Computed values

## WTaTlO<sub>6</sub> (space group Ima2, no. 46)
r2SCAN+rVV10 results
vertical energy gap from the conduction band edge to the next band up: 0.23 eV
closest approach in energy of the top valence band to the next lower band around the VBM: 0.00 eV
hole effective mass in the lightest direction: 3.77 m0
largest principal effective mass of holes: 11.24 m0
abs(E<sub>v</sub>↑ − E<sub>v</sub>↓): 0.00 eV
energy separation between the highest and second-highest valence bands at the VBM k-point: 0.12 eV